{"compound": "amorphous ZrF4", "system": "reaction Zr* + 4 F* + 4 Hacac(g) → Zr vacancy + Zr(acac)4(g) + 4 HF(g) at a top Zr atom (originally bonded to 6 F), 1.39 nm² cell", "method": "rev-vdW-DF2//r2SCAN+rVV10", "remark": "r2SCAN+rVV10 missed its lab check on which materials etch; one site of one small amorphous model", "total reaction energy per atom removed [eV]": 2.83}
{"compound": "bulk-phase Ni", "space_group": "Fm-3m", "system": "etch reaction Ni(s) + Htfac(g) → Ni(tfac)(g) + 0.5 H2(g) (tfac = trifluoroacetylacetonate)", "method": "r2SCAN+rVV10", "total reaction energy per atom removed [eV]": 2.50}
{"compound": "a-HfOF₂", "system": "reaction Hf* + 4 F* + 3 HNMe2(g) → Hf vacancy + HfF(NMe2)3(g) + 3 HF(g) at a top Hf atom (originally bonded to 6 F), simulation cell with a 1.39 nm² cross-section parallel to the surface", "method": "RPBE//r2SCAN+rVV10", "remark": "r2SCAN+rVV10 missed its lab check on which materials etch; one site of one small amorphous model", "total reaction energy per atom removed [eV]": 4.52}
{"compound": "AgCl(s)", "space_group": "Fm-3m", "system": "etch reaction AgCl(s) + HI(g) → AgI(g) + HCl(g)", "method": "rev-vdW-DF2//r2SCAN+rVV10", "remark": "only r2SCAN+rVV10 has a lab check's verdict", "total reaction energy per atom removed [eV]": 1.46}
{"compound": "fluorinated rutile SnO₂ (110) facet with 9.3 × 10¹⁴ F atoms/cm²", "system": "reaction Sn* + 4 F* + 3 NH3(g) → Sn vacancy + SnF(NH2)3(g) + 3 HF(g) at a top Sn atom (originally bonded to 5 O and 1 F), simulation cell with a 1.29 nm² cross-section parallel to the surface", "method": "HSE06-D3(BJ)//r2SCAN+rVV10", "remark": "r2SCAN+rVV10 missed its lab check on which materials etch; sensitive to the slab's thickness", "total reaction energy per atom removed [eV]": 6.92}
{"compound": "MgCl₂ (10-14)", "system": "reaction Mg* + 2 Cl* + PF3(g) → Mg vacancy + MgCl2(PF3)(g) at a top Mg atom (originally bonded to 5 Cl), simulation cell with a 1.56 nm² cross-section parallel to the surface", "method": "RPBE//r2SCAN+rVV10", "remark": "not checked against measurements", "total reaction energy per atom removed [eV]": 1.90}
{"compound": "ZnCl₂(s)", "space_group": "Pna21", "system": "etch reaction ZnCl2(s) + PEt3(g) → ZnCl2(PEt3)(g)", "method": "HSE06-D3(BJ)//r2SCAN+rVV10", "remark": "only r2SCAN+rVV10 has a lab check's verdict", "total reaction energy per atom removed [eV]": 0.34}
{"compound": "F-terminated m-HfO₂(-111) (18.3 F nm⁻²)", "system": "reaction Hf* + 4 F* + N2H4(g) → Hf vacancy + HfF4(N2H4)(g) at a top Hf atom (originally bonded to 6 F; already out on the surface, 6.3 Å from its lattice site), reconstructed surface, 1.31 nm² cell", "method": "r2SCAN+rVV10", "remark": "not checked against measurements; the surface has many rebuilt forms, and lower ones may exist; the surface is metastable, as it has a lower form", "total reaction energy per atom removed [eV]": 1.43}
{"compound": "α-AlF3(01-12) at its sixfold site", "system": "reaction Al* + 3 F* + 3 Hhfac(g) → Al vacancy + Al(hfac)3(g) + 3 HF(g) at a top Al atom (originally bonded to 6 F), 1.92 nm² cell", "method": "rev-vdW-DF2//r2SCAN+rVV10", "remark": "r2SCAN+rVV10 missed its lab check on which materials etch", "total reaction energy per atom removed [eV]": 3.59}
{"compound": "bulk CuCl2", "space_group": "C2/m", "system": "etch reaction CuCl2(s) + 2 H(Me2amd)(g) → Cu(Me2amd)2(g) + 2 HCl(g) (Me2amd = N,N'-dimethylacetamidinate)", "method": "rev-vdW-DF2//r2SCAN+rVV10", "remark": "only r2SCAN+rVV10 has a lab check's verdict", "total reaction energy per atom removed [eV]": 2.34}
{"compound": "ScF₃(s)", "space_group": "Pm-3m", "system": "etch reaction ScF3(s) + CH3COOH(g) → ScF2(CH3COO)(g) + HF(g)", "method": "RPBE//r2SCAN+rVV10", "remark": "only r2SCAN+rVV10 has a lab check's verdict", "total reaction energy per atom removed [eV]": 2.19}
{"compound": "β-PbF₂ (111) surface", "system": "reaction Pb* + 2 F* + 2 CH4(g) → Pb vacancy + Pb(CH3)2(g) + 2 HF(g) at a top Pb atom (originally bonded to 7 F), simulation cell with a 1.35 nm² cross-section parallel to the surface", "method": "ωB97M-V//r2SCAN+rVV10", "remark": "r2SCAN+rVV10 missed its lab check on which materials etch; may include a rearrangement of the surface; the vacancy's form may be peculiar to r2SCAN+rVV10", "total reaction energy per atom removed [eV]": 5.81}